Simulation summary

Q: What does PBEsol give for tetragonal AlBP2 (space group P-4m2, tetragonal)?
A: The lowest ω_opt(Γ) (< 0 if imaginary) is 179.6 cm⁻¹.

Task: estimate the LDA result for hexagonal dinickel germanide (space group P63/mmc, hexagonal) ((0001) in-plane biaxial strain of -2%).
Answer: computed band gap Eg 0.0 eV